Calculated properties

Calculations on a surface W atom (bonded to H and 10 W, and to C of the adsorbate; level with the adsorbate-free surface's top heavy atom) beside intact adsorbed Hf(NEtMe)4 on clean W(110) (adsorbate coverage of 0.67 per nm²) with r2SCAN+rVV10 yield a bond length W-H of 2.11 Å, a shortest bond length W-W of 2.68 Å, a longest bond length W-W of 3.20 Å and a bond length W-C (to the adsorbate) of 2.73 Å.